DFT results

crystal  symmetry  theory  remark  highest zone-center phonon frequency [cm⁻¹]
TiNb2MoN4  P3m1, no. 156  PET-MAD-S 1.6 (machine-learned potential)  without LO-TO splitting  567